1. LaLuY2O6 (space group Pm), uniaxial [010] strain of -1%: r2SCAN a 5.878 Å, lattice constant b 3.635 Å, lattice parameter c 6.584 Å, ρ 6.939 g cm⁻³, average nearest-neighbor distance 2.266 Å, shortest O nearest-neighbour distance 2.167 Å
2. Li4WO4 (space group I4/m): PBEsol ρ 5.036 g cm⁻³, average nearest-neighbor distance 1.899 Å, a 7.708 Å, lattice parameter c 3.059 Å, average W-site bond length (4 nearest neighbors) 1.919 Å